{"compound": "InGaZnO4 (amorphous, low density, 5.53 g/cm³)", "system": "Zn atom (bonded to 4 O; 3.81 Å from the defect) at an O vacancy holding two H (charge +2; as one H on metal and a hydroxyl; the missing O was bonded to 4 In; nearest metals In at 2.3 Å, In at 2.3 Å, In at 2.3 Å, In at 2.6 Å and Ga at 3.6 Å)", "method": "r2SCAN", "remark": "not checked against measurements; a learned potential made the glass; without the cell's charged background, about 0.2 eV higher per unit of positive charge; with the core hole its sign may differ", "initial-state Zn 1s binding-energy shift (relative to its element's mean in the defect-free film) [eV]": 0.63, "initial-state Zn 1s binding-energy shift (relative to the same atom without the defect) [eV]": 0.03}